Task: estimate the r²SCAN result for SrLuF5 (Immm).
Answer: volume 19.2 Å³/atom

Task: estimate the r²SCAN result for Zr3MoCo2Cu2 (P4mm).
Answer: density of states within about 0.2 eV of the Fermi level 0.614 states/eV per atom, shear modulus (Hill average) 46.13 GPa, Young's modulus (Hill average) 125.7 GPa, elastic constant C11 230.2 GPa, elastic constant C12 99.64 GPa and elastic constant C13 132.0 GPa

Task: estimate the HSE06 result for Cd2PbSe2Te (P3m1) (lattice fixed to that of Cd2HgSe2Te).
Answer: calculated smallest direct gap 1.619 eV, hole mass (harmonic mean over directions) 0.491 m_e and median energy of the optical transitions 4.629 eV

Task: estimate the SevenNet-0+D3(BJ) (machine-learned potential) result for La2Y3ScO9 (P3m1).
Answer: volume 14.0 Å³/atom

Task: estimate the r2SCAN+SOC result for TaNbWMo (P4_222).
Answer: energy of formation -0.12 eV/atom

Task: estimate the HSE06 result for Gd2MoO2 (I4/mmm) (+2% uniaxial strain along [001]).
Answer: calculated band gap 0.00 eV

Q: What does PBEsol give for Mg3WO6 (R3)?
A: The hole mass (harmonic mean over directions) is 1.904 m_e, the shear modulus (Hill average) is 80.94 GPa, the Young's modulus (Hill average) is 206.6 GPa, the elastic constant C11 is 279.9 GPa and the elastic constant C12 is 113.6 GPa.

Task: estimate the MACE-MPA-0 (machine-learned potential) result for InAl2B2As5 (P1) (P1 order with 63% unlike pairs).
Answer: volume 20.4 Å³/atom

Q: What does r²SCAN give for Cd2Hg2S3Se (Pm) (remark: doubtful)?
A: The hole mass (harmonic mean over directions) is 0.143 m_e.

Task: estimate the HSE06 result for RbK2P (P4/mmm) (ordered, space group P4/mmm, 67% unlike pairs).
Answer: calculated band gap 0.00 eV

Q: What does PBEsol give for ZrIr6Al (P4/mmm) (-1% uniaxial strain along [001])?
A: The volume is 14.6 Å³/atom.

Task: estimate the r²SCAN result for Nb7Co6 (R-3m) (at 16 GPa).
Answer: density of states within about 0.4 eV of the Fermi level 0.924 states/eV per atom

Q: What does LDA give for ZrSn3S7Te (P3m1) (uniaxial strain ε = -0.8% along [1-100])?
A: The density of states within about 0.4 eV of the Fermi level is 0.168 states/eV per atom.

Q: What does PET-MAD-S 1.6 (machine-learned potential) give for cubic Laves phase ScNi2 (pressure: 5 GPa) (remark: without LO-TO splitting)?
A: The top optical phonon is 355 cm-1.

Q: What does PET-MAD-S 1.6 (machine-learned potential) give for SnGeSe2 (C2/m) (-2% uniaxial strain along [0001])?
A: The volume is 24.7 Å³/atom.

Task: estimate the PET-MAD-S 1.6 (machine-learned potential) result for Ga6AlN6Sb (R3m) (remark: without LO-TO splitting).
Answer: top optical phonon 776 cm-1